tetragonal Au2InGaAlSn (P-4m2) by DFT (r2SCAN) => formation energy per atom -0.25 eV/atom
monoclinic CsAsS3 (C2/m) by r2SCAN+rVV10 => formation energy per atom -0.66 eV/atom